Calculated properties

Calculations on Cu16Cd8Sn7SiTe32 [I-42m] with r2SCAN+rVV10 yield a net magnetic moment of 0.00 μB per atom. With HSE06, we obtain for CuAl3As2Te2 [P-4m2] a net magnetic moment of 0.00 μB per atom. Calculations on Ti3Cd3O [Fd-3m] with r2SCAN (remark: the magnetic order is undecided) yield a net magnetic moment of 0.00 μB per atom. With r2SCAN, we obtain for ScMg3Au2 [Pmc21] a net magnetic moment of 0.00 μB per atom. Calculations on Ti3SiN [Cmcm] with revTPSS yield a net magnetic moment of 0.00 μB per atom. Calculations on BaLaPd2Sb2 [P-3m1] with PBEsol yield a net magnetic moment of 0.00 μB per atom. With r2SCAN, we obtain for B2 YAu a net magnetic moment of 0.00 μB per atom. With r2SCAN+rVV10, we obtain for thallium trifluoride [Pnma] a net magnetic moment of 0.00 μB per atom. With r2SCANh, we obtain for Zn15PdO16 [Cm] (remark: the magnetic order is undecided) a net magnetic moment of 0.06 μB per atom. Calculations on LiPmSb2 [P4/nmm] with r2SCAN+rVV10 (remark: 4f moments left out) yield a net magnetic moment of 0.00 μB per atom. With r2SCAN, we obtain for Ba2O(SO4) [P21/c] a net magnetic moment of 0.00 μB per atom. With PBEsol, we obtain for LiCoSn4 [I4/mcm] a net magnetic moment of 0.00 μB per atom. With r2SCAN+rVV10, we obtain for Rb2SiS3 [C2/m] a net magnetic moment of 0.00 μB per atom. Calculations on Pd13S2 [P-1] with r2SCAN+rVV10 yield a net magnetic moment of 0.00 μB per atom. With r2SCAN+rVV10, we obtain for Ag2SiSeS2 [Cmc21] a net magnetic moment of 0.00 μB per atom. Calculations on BiGaS3 [Ama2] with r2SCAN+rVV10 yield a net magnetic moment of 0.00 μB per atom. Calculations on Ti2BeSi2 [P4/mbm] with r2SCAN yield a net magnetic moment of 0.00 μB per atom. With r2SCAN, we obtain for CoOs3 [P63/mmc] a net magnetic moment of 0.00 μB per atom. Calculations on Sr23MgHf4O32 [Amm2] with r2SCAN0 yield a net magnetic moment of 0.00 μB per atom. Calculations on Fe5Si3 [P63/mcm] with r2SCAN+rVV10 yield a net magnetic moment of 0.00 μB per atom. Experiment gives it a saturation moment per atom of 0.606 μB (D8_8 (Mn5Si3 type), 0 K). With r2SCAN, we obtain for Zn3N4Te [Pmn21] a net magnetic moment of 0.00 μB per atom. With r2SCAN, we obtain for NiAgSn2 [P-3m1] a net magnetic moment of 0.00 μB per atom. With r2SCAN, we obtain for LiCu2P2 [I4/mmm] a net magnetic moment of 0.00 μB per atom. With r2SCAN, we obtain for ReIrGa2 [Fm-3m] (remark: the magnetic order is undecided) a net magnetic moment of 0.06 μB per atom.